Calculated properties

* hexagonal Sn4Ga2Mn6Lu (P6/mmm): r2SCAN largest atomic moment 3.54 μB, magnetisation 0.00 T, size of the spin polarisation at Fermi level 0.0 %, lead of parallel spins over the best other order -5 meV per magnetic atom
* triclinic BiAgP2S6 (P-1): r²SCAN+D4 net magnetic moment 0.00 μB/atom